A Bi atom (bonded to 3 C) of gaseous trimethylbismuth (BiMe3) (isolated molecule) was studied in r2SCAN+rVV10, where its bond length Bi-C equals 2.26 Å.